DFT results

Within HSE06 hybrid DFT, Li2MgGeSeS3 (space group P1, No. 1) is found to have an energy of mixing from Li2MgGeS4 and Li2MgGeSe4 in the I-4 structure of 3.334 meV/atom.